DFT results

Q: What does r2SCAN+rVV10 give for Au(i) in ordered InAs0.25P0.75 in P-43m, No. 215 (atomically ordered alloy)?
A: The Bader charge of the Au atom (defect charge +1) is -0.29 e.

Q: What does r2SCAN+rVV10 give for Au(i) in rhombohedral Bi2Se3 in R-3m, No. 166?
A: The Bader charge of the Au atom (defect charge +1) is -0.04 e.

Q: What does r2SCAN meta-GGA give for Au(Mg) in ordered Mg0.5Zn0.5O in Pmc21, No. 26 (atomically ordered alloy) (remark: this charge state isn't settled)?
A: The Bader charge of the Au atom (defect charge +1) is 0.92 e.